Computed values

Crystal; Space group; System; Functional; Remark; Result
Ga5AlN6; C222, #21; neutral nitrogen interstitial (N_i), simulation box of 24 atoms; HSE06; -; "theoretical gap between filled and empty levels 2.027 eV; net spin moment of the cell 1 μB; largest spin moment on one atom 0.393 μB"
Au2Cu2Sn; P4/mbm; Sb substituting for Sn, 1 in 6; SOGGA; -; density of states within about 0.4 eV of the Fermi level 0.276 states/eV per atom
ilmenite-type MgTiO3; -; erbium incorporated on the titanium sublattice (ErTi), substituted fraction x = 1/8; r²SCAN; -; "net spin moment of the cell 4 μB; largest spin moment on one atom 3.294 μB"
TaSn2S3Se3; P3m1, #156; tellurium incorporated on the selenium sublattice (TeSe) (site 1 of 3), substituted fraction x = 1/12; r²SCAN+D3(BJ); -; substitution energy 0.88 eV
YP5; P21/m; (001) surface, 10.3 Å film; LDA; -; theoretical band gap 0.00 eV
A15 Mo3Si; Pm-3n, #223; titanium incorporated on the silicon sublattice (TiSi), substituted fraction x = 1/8; r²SCAN; -; density of states within about 0.4 eV of the Fermi level 0.497 states/eV per atom
SrCo2N2; I4/mcm, #140; neutral boron interstitial (B_i), vs. pure elements, 30 atoms/cell; PBEsol; -; formation energy 0.99 eV
MgSc2In; Pmmm, #47; (110) face, film 7.7 angstroms in thickness; HSE06; -; work function 4.00 eV
Y8As3Te4Se; R-3m; neutral Te vacancy (site 2 of 2), 32-atom cell, from the pure elements; r²SCAN+SOC; doubtful: it includes the strain energy of another functional's geometry; formation energy 3.92 eV
AgPbI3; Cmc2_1, #36; -; PET-OMAD-S+D3(BJ) (machine-learned potential); -; formation energy -0.67 eV/atom
Hf3Zr2Ti2N7; C2/m; -; rev-vdW-DF2; -; theoretical band gap 0.00 eV
LaFe2Si; -; film, in (11-20) orientation,, ≈8-Å-thick layer with the outermost Fe substituted by Os, indices in the ordered crystal's lattice basis; HSE06; -; magnetic moment 0.66 μB/atom
antiperovskite Sr3SnO; Pm-3m; Si substituting for Sn, 1 in 7; r²SCAN+rVV10; -; substitution energy 1.18 eV
avogadrite (KBF4); Pnma; (100) surface, 13.0 Å film; PBEsol; -; electron affinity 0.71 eV
NiAs-type AlAs; -; -; BEEF-vdW; doubtful; density of states within about 0.4 eV of the Fermi level 0.215 states/eV per atom
Mg3Cd3S4Te2; Pm, #6; neutral missing sulfur atom (VS) (next to 3 Cd and 1 Mg), vs. pure elements, 24 atoms/cell; r²SCAN; -; formation energy 3.18 eV
TiSiO4; F-43m; -; HSE06; -; "theoretical widest gap near the Fermi level 5.947 eV; theoretical gap between filled and empty levels 5.947 eV"
Pd3Nb6S16Br2; P1; middle pair; optB88-vdW; -; density of states within about 0.4 eV of the Fermi level 0.230 states/eV per atom
pyrite-type PdSe2; -; (001) face, film 9.3 angstroms in thickness; PBEsol; -; density of states within about 0.2 eV of the Fermi level 0.553 states/eV per atom
BaCuP2O7; P-1, #2; lutetium incorporated on the barium sublattice (LuBa), substituted fraction x = 1/4; PBEsol; -; "theoretical widest gap near the Fermi level 2.608 eV; theoretical gap between filled and empty levels 0.000 eV"
HfMoSi; P-62m, #189; (10-10) face, film 12.1 angstroms in thickness; HSEsol; -; work function 4.18 eV
MgSc3In2; P-3m1, #164; (10-10) face, film 8.6 angstroms in thickness; HSE06; -; density of states within about 0.2 eV of the Fermi level 0.690 states/eV per atom
Ni3Cu4; C2/m, #12; (100) face, film 8.2 angstroms in thickness; BEEF-vdW; -; theoretical band gap 0.00 eV
SnPt3S8; P2/m, #10; 2D slab, N = 3 layers; r²SCAN+D3(BJ); -; ionization potential 6.23 eV